Calculated properties

Formula  Symmetry  Theory  E_f [eV per atom]
MgBeAs  P4/nmm, tetragonal  DFT (r2SCAN)  -0.1
L12 TaCo₃  Pm3̄m, cubic  DFT (r2SCAN)  -0.1